Crystal, System, Theory, Remark, Result
"h-BN-like Al0.67Sc0.33N with 8.33% Y substitution on the cation sublattice, layers constrained to be planar", "epitaxially strained to the (0001) plane of the wurtzite phase at +3% biaxial strain, single Al28Sc16Y4N48 SQS", r²SCAN+rVV10, -, "unit-cell volume per cation site 22.58 Å^3; axial ratio c/a 1.296; σin-plane, mean (+ tensile, − compressive) -7.1 GPa"
"cubic rocksalt (B1) GaN with zinc and niobium substituting 8.33% and 4.17% of the cations, respectively", "fully relaxed Ga42Zn4Nb2N48 supercell, one special quasi-random structure", r²SCAN+rVV10, -, unit-cell volume per cation site 19.00 Å^3
La-doped tetragonal (P42/nmc) Hf0.5Zr0.5O2 with La on 12.5% of cation sites and compensating vacancies on 3.12% of O sites, "in-plane lattice fixed to the polar phase's (111) plane at 0% biaxial strain, most stable orientation of this phase, one Hf14Zr14La4O62 special quasirandom structure", r²SCAN+rVV10, "the tetragonal cell is distorted, and is tetragonal only on average", "unit-cell volume per cation site 34.61 Å^3; σin-plane, mean (+ tensile, − compressive) 0.7 GPa"
"AlN (wurtzite), Ca content 25% and Ta content 12.5% of cation sites", "fully relaxed Al30Ca12Ta6N48 supercell, one special quasi-random structure", r²SCAN+rVV10, -, unit-cell volume per cation site 24.62 Å^3; axial ratio c/a 1.560; ū (cell-averaged internal parameter) 0.3917
Si-alloyed polar Pca2₁ Hf0.5Zr0.5O2 with Si on 9.38% of cation sites, "fully relaxed Zr15Hf14Si3O64 supercell, one special quasi-random structure", r²SCAN+rVV10, -, unit-cell volume per cation site 33.23 Å^3; mean anion polar displacement (fluorite reference) 0.195 angstrom
Pca2_1 Hf0.5Zr0.5O2:Sc with 6.25% Sc on the cation sublattice and 1.56% compensating plus 3.12% uncompensated V_O on the O sublattice, "σ = 0, Hf15Zr15Sc2O61 SQS (one configuration), homogeneous P reversal through P4_2/nmc", r²SCAN+rVV10, -, VTS per cation 33.37 Å^3; computed Eg (at the transition state) 1.41 eV
"cubic rocksalt (B1) AlN with zinc and hafnium substituting 12.5% and 12.5% of the cations, respectively", "fully relaxed Al36Zn6Hf6N48 supercell, one special quasi-random structure", r²SCAN+rVV10, -, unit-cell volume per cation site 18.00 Å^3
"layered hexagonal AlN co-doped with 8.33 cat% Ca and 8.33 cat% Zr, held flat", "fully relaxed Al40Ca4Zr4N48 supercell, one special quasi-random structure", r²SCAN+rVV10, -, unit-cell volume per cation site 21.30 Å^3; axial ratio c/a 1.273
"AlN (wurtzite), Ca content 16.7% and Si content 16.7% of cation sites", "zero external stress, single Al32Ca8Si8N48 SQS cell, lowest-lying free (unconstrained) switching path found, 48-f.u. cell", r²SCAN+rVV10, -, VTS per cation 22.55 Å^3; c/a ratio at the transition state 1.609; computed Eg (at the transition state) 2.81 eV
"HfO2:Si (polar orthorhombic, Pca2_1) with Si on 6.25% of cation sites and 1.56% of O sites vacant, the vacancies uncompensated", "stress-free, one Hf30Si2O63 SQS, homogeneous ferroelectric reversal, oxygen shifting across the cation planes via the Pbcm phase", r²SCAN+rVV10, -, VTS per cation 32.27 Å^3; computed Eg (at the transition state) 1.77 eV
Sc-doped wurtzite AlN with Sc on 25% of cation sites, "(0001) film, +2% biaxial strain, one Al36Sc12N48 SQS", r²SCAN+rVV10, -, "unit-cell volume per cation site 22.82 Å^3; axial ratio c/a 1.487; ū (cell-averaged internal parameter) 0.4015; σin-plane, mean (+ tensile, − compressive) 6.3 GPa"
antipolar o-Hf0.5Zr0.5O2 (Pbca) containing 6.25% Al and 3.12% Ce on a cation basis plus compensating V_O on 1.56% of the O sublattice, "fully relaxed Zr15Hf14Al2CeO63 supercell, one special quasi-random structure", r²SCAN+rVV10, -, unit-cell volume per cation site 33.03 Å^3
La-substituted polar orthorhombic Hf0.5Zr0.5O2 with La on 6.25% of cation sites and 1.56% of the O sites vacant to compensate it, "(111) film, +2% biaxial strain, Hf15Zr15La2O63 SQS cell, homogeneous polarization switching with polar and spacer layers interchanged", r²SCAN+rVV10, -, VTS per cation 34.84 Å^3; computed Eg (at the transition state) 3.94 eV
"AlN (wurtzite), Mg content 16.7% and Ta content 8.33% of cation sites", "zero external stress, single Al36Mg8Ta4N48 SQS cell, lowest-lying free (unconstrained) switching path found, 48-f.u. cell", r²SCAN+rVV10, -, VTS per cation 22.34 Å^3; c/a ratio at the transition state 1.585; computed Eg (at the transition state) 2.24 eV
Ce-alloyed polar Pca2₁ HfO2 with Ce on 6.25% of cation sites, "0% biaxially strained (111) film, disorder represented by a single Hf30Ce2O64 SQS, concerted polarization flip along the tetragonal pathway", r²SCAN+rVV10, -, VTS per cation 33.57 Å^3; computed Eg (at the transition state) 2.65 eV
B-doped wurtzite AlN with B on 25% of cation sites, "zero external stress, single Al36B12N48 SQS cell, lowest-lying free (unconstrained) switching path found, 48-f.u. cell", r²SCAN+rVV10, -, VTS per cation 18.85 Å^3; c/a ratio at the transition state 1.633; computed Eg (at the transition state) 4.28 eV
zinc-blende GaN co-doped with 4.17% Be on the cation sublattice and 4.17% O on the anion sublattice, "fully relaxed Ga46Be2N46O2 supercell, one special quasi-random structure", r²SCAN+rVV10, -, unit-cell volume per cation site 22.34 Å^3
polar orthorhombic Hf0.5Zr0.5O2 (space group Pca2₁), "(011) film, -3% biaxial strain, one Hf16Zr16O64 SQS", r²SCAN+rVV10, -, "unit-cell volume per cation site 32.46 Å^3; mean anion polar displacement (fluorite reference) 0.300 angstrom; σin-plane, mean (+ tensile, − compressive) -12.2 GPa"
"Y:ZrO2 in the antipolar Pbca phase, 6.25 cation% Y, with compensating V_O on 1.56% of O sites", "in-plane lattice fixed to the polar phase's (001) plane at 0% biaxial strain, most stable orientation of this phase, one Zr30Y2O63 special quasirandom structure", r²SCAN+rVV10, -, "unit-cell volume per cation site 33.89 Å^3; σin-plane, mean (+ tensile, − compressive) -1.0 GPa"
monoclinic (P21/c) HfO2 with Si on 6.25% of the cation sites, "clamped to the polar phase's (001) plane at +2% biaxial strain, in its own lowest orientation, one quasi-random Hf30Si2O64 cell", r²SCAN+rVV10, -, "unit-cell volume per cation site 34.34 Å^3; σin-plane, mean (+ tensile, − compressive) 1.7 GPa"
Sc-substituted polar orthorhombic Hf0.5Zr0.5O2 with Sc on 6.25% of cation sites and 1.56% of the O sites vacant to compensate it, "(111) film, -1% biaxial strain, one Hf15Zr15Sc2O63 SQS", r²SCAN+rVV10, -, "unit-cell volume per cation site 33.13 Å^3; mean anion polar displacement (fluorite reference) 0.278 angstrom; σin-plane, mean (+ tensile, − compressive) -3.9 GPa"
Y-doped wurtzite Al0.83Sc0.17N with Y on 4.17% of cation sites, "unstressed, one Al38Sc8Y2N48 SQS, uniform polarity inversion across the flat-layer hexagonal state", r²SCAN+rVV10, -, VTS per cation 21.29 Å^3; c/a ratio at the transition state 1.276; computed Eg (at the transition state) 2.50 eV
Y-substituted Al0.83Sc0.17N in the rocksalt structure (Y cation-site fraction 8.33%), "fully relaxed Al36Sc8Y4N48 supercell, one special quasi-random structure", r²SCAN+rVV10, -, unit-cell volume per cation site 18.76 Å^3
Ba-substituted polar orthorhombic ZrO2 with Ba on 3.12% of cation sites and 1.56% of the O sites vacant to compensate it, "(001)-oriented film at +2% biaxial strain, single Zr31BaO63 special quasirandom structure, lowest unconstrained polarization-switching path found for 32 formula units", r²SCAN+rVV10, -, VTS per cation 35.42 Å^3; computed Eg (at the transition state) 4.02 eV